DFT results

mBEEF predicts that La2AsBi (R-3m) (remark: doubtful: the average over energy may be far from the value at the Fermi level itself, and can even change the other way) has a mean density of states in a window of roughly ±0.4 eV centred on EF of 0.146 states/eV per atom.

SCAN predicts that ordered Ba0.5Sr0.5PtSn3 (Amm2) (remark: doubtful: it includes the strain energy of another functional's geometry) has a mixing energy relative to BaPtSn3 and SrPtSn3 in the I4mm structure of 1.261 meV per atom.

HSE06 predicts that Bi substituting for Mg in MgAu2F8 (P21/c) (1 in 4) has a theoretical energy separation between the highest filled and lowest empty states of 2.562 eV, a net spin magnetisation per cell of 1 Bohr magnetons and a largest local spin magnetic moment μ_spin of 0.645 Bohr magnetons.

HSE06 gives a neutral vacant indium site in Mg9In2Sn (P4/mmm) (vs. pure elements, 24 atoms/cell) (remark: doubtful: it includes the strain energy of another functional's geometry) a defect formation energy of 1.43 eV.

HSE06 gives the (11-20) surface of Mg4Rh2SnGe (P-6m2) (4.4 Å film) a mean density of states in a window of roughly ±0.2 eV centred on EF of 0.645 states/eV per atom.

HSE06 gives Cd2Zn3S4Se (I-4m2) a theoretical band gap Eg of 2.52 eV.

r²SCAN predicts that the (100) surface of BaMnFeAs2 (I-4m2) (5.9 Å film) (remark: doubtful) has a mean density of states in a window of roughly ±0.2 eV centred on EF of 0.398 states/eV per atom and a degree of spin polarisation around EF of 72.20 %.

SevenNet-0 (machine-learned potential) predicts that a neutral gold antisite on the scandium site (site 2 of 2) in ScAuGa (P-6m2) (vs. pure elements, 36 atoms/cell) has a defect formation energy of 1.35 eV.

HSE06 predicts that Cs2AgNbS4 (Fddd) has a theoretical band gap Eg of 3.25 eV.

MACE-MPA-0 (machine-learned potential) gives Hf2Zr6ON (Fm-3m) an E_form of -0.91 eV per atom.

PBEsol predicts that ordered Ca2Zn0.5Cd0.5N2 (Cmmm) has an E_form of -0.71 eV per atom.

DSH gives a neutral phosphorus antisite on the arsenic site in ordered In0.5Ga0.5P0.5As0.5 (P-4m2) (32-atom host supercell) a theoretical maximum gap around the Fermi energy of 1.347 eV and a theoretical energy separation between the highest filled and lowest empty states of 1.347 eV.